- PtSnSb2 (platinum tin antimonide) in Immm: r2SCAN+rVV10 bulk modulus B0 91 GPa
- LiBO2 in P21/c: r2SCAN mass density 2.24 g/cc, energy above the convex hull of competing phases 16 meV/atom, E_coh 5.91 eV per atom; vs lab value: density = 2.18 g/cm³